Computed values

With RPBE on rescaled r2SCAN geometries, we obtain for one argon atom captured by a single vacancy in Al (Fm-3m) (Ar next to 12 Al) (remark: not checked against measurements; the small cell strains the interstitial, raising its energy) a binding energy of interstitial Ar to the vacancy (positive if they attract, without zero-point energy) of 3.03 eV and a binding energy of interstitial Ar to the vacancy (positive if they attract, with zero-point energy from r2SCAN) of 3.03 eV.